{"compound": "H2 Hf1 Se1", "space_group": "R-3m", "system": "neutral Hf monovacancy (V_Hf), 32-atom simulation cell, with respect to the elemental phases", "method": "MACE-MPA-0+D3(BJ) (machine-learned potential)", "defect formation energy [eV]": 5.65}
{"compound": "Bi4 La8 Sb1 Te3", "space_group": "R-3m", "system": "neutral La monovacancy (V_La) (next to 3 Bi and 3 Te), 32-atom simulation cell, with respect to the elemental phases", "method": "MACE-MPA-0 (machine-learned potential)", "defect formation energy [eV]": 2.48}